Calculations on beta-magnesium dichloride [P$\bar{3}$m1] with SevenNet-0+D3(BJ) (machine-learned potential) yield a Hill-averaged shear modulus G$_{H}$ of 11.71 GPa, an aggregate Young's modulus Y (VRH) of 29.26 GPa, a second-order elastic constant C$_{11}$ of 65.67 GPa, a second-order elastic constant C$_{12}$ of 16.53 GPa, a second-order elastic constant C$_{13}$ of 4.62 GPa and a second-order elastic constant C$_{33}$ of 21.56 GPa.